DFT results

SrLa3Al8 (P3m1) by r2SCAN => Sr 4d PDOS at EF (states/eV/Sr atom) 0.57, La 5d PDOS at EF (states/eV/La atom) 0.80, La 4f PDOS at EF (states/eV/La atom) 0.11, Al 3p PDOS at EF (states/eV/Al atom) 0.34
ScMoRh6 (P4/mmm, No. 123) by r2SCAN => Sc 3d PDOS at EF (states/eV/Sc atom) 0.23, Mo 4d PDOS at EF (states/eV/Mo atom) 0.42, Rh 4d PDOS at EF (states/eV/Rh atom) 0.53
Ta5FeRu6 (Immm, No. 71) by r2SCAN => Ta 5d PDOS at EF (states/eV/Ta atom) 0.35, Fe 3d PDOS at EF (states/eV/Fe atom) 0.59, Ru 4d PDOS at EF (states/eV/Ru atom) 0.35
La5YBi6 (C2/m) by r2SCAN+rVV10 => La 5d PDOS at EF (states/eV/La atom) 0.089, La 4f PDOS at EF (states/eV/La atom) 0.023, Y 4d PDOS at EF (states/eV/Y atom) 0.074, Bi 6s PDOS at EF (states/eV/Bi atom) 0.00, Bi 6p PDOS at EF (states/eV/Bi atom) 0.068
MgRh4Ir3 (C2/m, No. 12) by r2SCAN => Rh 4d PDOS at EF (states/eV/Rh atom) 0.88, Ir 5d PDOS at EF (states/eV/Ir atom) 0.84
BaGaAl (P4/nmm, No. 129) by r2SCAN => Ba 5d PDOS at EF (states/eV/Ba atom) 0.16, Ga 4s PDOS at EF (states/eV/Ga atom) 0.007, Ga 4p PDOS at EF (states/eV/Ga atom) 0.15, Al 3p PDOS at EF (states/eV/Al atom) 0.098
LaRhPtGe2 (P4/nmm, No. 129) by r2SCAN => La 5d PDOS at EF (states/eV/La atom) 0.54, La 4f PDOS at EF (states/eV/La atom) 0.060, Rh 4d PDOS at EF (states/eV/Rh atom) 0.45, Pt 5d PDOS at EF (states/eV/Pt atom) 0.18, Ge 4s PDOS at EF (states/eV/Ge atom) 0.042, Ge 4p PDOS at EF (states/eV/Ge atom) 0.27
ZrZnSi (P-6m2) by r2SCAN => Zr 4d PDOS at EF (states/eV/Zr atom) 0.30, Zn 3d PDOS at EF (states/eV/Zn atom) 0.007, Si 3p PDOS at EF (states/eV/Si atom) 0.039
Ta (elemental tantalum) (P63/mmc, No. 194) by r2SCAN => Ta 5d PDOS at EF (states/eV/Ta atom) 0.37
Y5Fe2Au (I4/mcm, No. 140) by r2SCAN => Y 4d PDOS at EF (states/eV/Y atom) 0.74, Fe 3d PDOS at EF (states/eV/Fe atom) 0.59, Au 5d PDOS at EF (states/eV/Au atom) 0.043
Ta3VMo (C2/m, No. 12) by r2SCAN => Ta 5d PDOS at EF (states/eV/Ta atom) 0.62, V 3d PDOS at EF (states/eV/V atom) 1.01, Mo 4d PDOS at EF (states/eV/Mo atom) 0.48
Mg3In13 (P4/mmm, No. 123) by r2SCAN => In 5s PDOS at EF (states/eV/In atom) 0.12, In 5p PDOS at EF (states/eV/In atom) 0.29